{"formula": "Ir2Rh3", "sg": "P-1", "case": "neutral Rh vacancy (site 1 of 3), 30-atom cell, Rh-rich", "xc": "hybrid DFT (HSE06)", "remark": "doubtful: it includes the strain energy of another functional's geometry", "defect formation energy [eV]": 2.16}